Simulation summary

Task: estimate the PET-MAD-S 1.6 (machine-learned potential) result for Hg3SeTe2 (Imm2).
Answer: volume 33.6 Å³ per atom

Q: What does rev-vdW-DF2 give for orthorhombic GeS (Pnma) (-1.2% biaxial strain in the (100) plane)?
A: The computed band gap is 0.82 eV.
In experiments on unstrained GeS (orthorhombic, Pnma), the band gap is 1.8 eV.

Task: estimate the GGA-PBE result for ordered Si0.5Ge0.25Sn0.25 (R3m) (-1.5% uniaxial strain along [11-20]).
Answer: volume 24.6 Å³ per atom

Q: What does GGA-PBEsol give for Al4P3As (Amm2)?
A: The lowest optical phonon at the zone centre (negative if imaginary) is 81.65 cm⁻¹, the mean electronic relative permittivity is 8.621 and the long-wavelength refractive index (mean over directions) is 2.936.

Q: What does PBE+U give for Pb2CdFeO4 (Pmmm)?
A: The density of states within about 0.2 eV of the Fermi level is 0.086 states/eV per atom, the spin polarisation near the Fermi level is 32.26 % and the largest spin moment on one atom is 3.536 μB.

Q: What does PET-OMAD-S (machine-learned potential) give for ordered Si0.5Ge0.5 (P-3m1) (+4.5% biaxial strain in the (0001) plane, other dimensions held)?
A: The energy relative to the unstrained cell is 45.78 meV/atom and the mean in-plane stress, positive in tension is 6.928 GPa.

Task: estimate the GGA-PBEsol result for ordered Sn0.25Ge0.375Si0.375 (Cm).
Answer: formation energy 0.07 eV per atom

Task: estimate the PBE+D3(BJ) result for AuGaS2 (P4/nmm).
Answer: volume 17.6 Å³ per atom

Q: What does GGA-PBE give for La2RuAlO6 (P4/mmm) (at 2.5 GPa) (remark: doubtful)?
A: The magnetic moment is 0.00 μB per atom.

Task: estimate the LDA result for PdPtGeSi (Pm) (at 2.5 GPa).
Answer: density of states at the Fermi level 0.259 states/eV per atom

Task: estimate the GGA-PBE result for rock salt LaTe (Fm-3m).
Answer: elastic constant C44 8.83 GPa and Poisson's ratio (Hill average) 0.323

Task: estimate the PBE0@PBE result for Na2TaNbO6 (R3) (+0.75% biaxial strain in the (0001) plane).
Answer: computed band gap 6.91 eV

Task: estimate the GGA-PBE result for h-WO3 (P6/mmm).
Answer: bulk modulus 177 GPa
When WO3 (P21/c) is measured, the bulk modulus is 27 GPa.

Task: estimate the PET-OMat-S (machine-learned potential) result for SbAlPAs (R3m).
Answer: elastic constant C11 90.47 GPa, elastic constant C12 31.73 GPa, elastic constant C13 4.26 GPa, elastic constant C33 22.91 GPa and elastic constant C44 -4.25 GPa

Q: What does LDA give for Ru2CoPtSi8 (P2/m)?
A: The mean distance from the Pt site to its 8 nearest neighbours is 2.494 Å.

Q: What does LDA (VWN) give for MgCdZnO3 (P3m1)?
A: The electron effective mass is 0.20 electron masses.

Q: What does PW91 give for AuCdSb (F-43m) (+2.4% uniaxial strain along [001])?
A: The density of states within about 0.2 eV of the Fermi level is 0.310 states/eV per atom and the mean Fermi velocity is 8.735 10⁵ m/s.

Q: What does PET-MAD-S 1.6 (machine-learned potential) give for CuPt-ordered GaAlAs2 (R3m)?
A: The shear modulus (Hill average) is 40.19 GPa and the Young's modulus (Hill average) is 100.4 GPa.

Task: estimate the SevenNet-l3i5 (machine-learned potential) result for Mo4FeNiB4 (C2/m).
Answer: shear modulus (Hill average) 119.6 GPa, Young's modulus (Hill average) 317.0 GPa, Poisson's ratio (Hill average) 0.325, longitudinal speed of sound in a polycrystal 7.311 km/s, transverse speed of sound in a polycrystal 3.721 km/s and elastic Debye temperature 568.5 K

Task: estimate the rigid-ion Morse (force field) result for BaFe2ZrO6 (R3).
Answer: bulk modulus 147 GPa

Q: What does GGA-PBEsol give for ordered Ge0.5Si0.5O2 (Cmmm) (+1.5% uniaxial strain along [100])?
A: The static dielectric constant is 12.7.

Task: estimate the GGA-PBE result for LiFe2ZnAs2 (P4mm).
Answer: lattice constant a 3.880 Å, lattice constant c 5.719 Å, density 6.438 g/cm³, mean distance to the nearest neighbour 2.418 Å, shortest distance from Fe to its first shell of neighbours 2.345 Å and longest distance from Fe to its first shell of neighbours 2.744 Å

Task: estimate the GGA-PBE result for CoNi3Si8 (Pm-3m) (+1% biaxial strain in the (001) plane).
Answer: density 4.784 g/cm³, mean distance to the nearest neighbour 2.336 Å, shortest distance from Si to its first shell of neighbours 2.330 Å, longest distance from Si to its first shell of neighbours 2.357 Å and strain normal to the (001) plane -1.055 %

Task: estimate the GGA-PBEsol result for LiInO2 (I41/amd) (+1.2% biaxial strain in the (001) plane).
Answer: volume 11.0 Å³ per atom